Simulation summary

formula & space group & functional & result \\
\hline
Sr2MgZn & R3m, No. 160 & PBEsol & lowest optical phonon at the zone centre (negative if imaginary) 70.74 cm⁻¹ \\
MgCd4Zn3O8 & P3m1, No. 156 & HISS & computed widest gap near the Fermi level 1.635 eV; computed gap between filled and empty levels 1.635 eV \\